Within r²SCAN, interstitial carbon close to the interface of SiO₂ with the (11̄00) face of 4H-SiC (within the a-SiO₂ film, 1.0 Å away from interface no. 2, (1 C, 3 Si)-coordinated at net charge +2, (1 C, 2 Si)-coordinated at net charge -2) (remark: one site in one model; one charge is only metastable; includes a wider rearrangement of the stack; the defect moves or rebonds away from this site; not converged with the cell's size; its depth differs with its charge; the same calculation in HSE06 missed its lab check) is found to have a transition level above valence band of 4H-SiC (+2/0) of -0.15 eV and a transition level above valence band of 4H-SiC (0/-2) of 3.33 eV.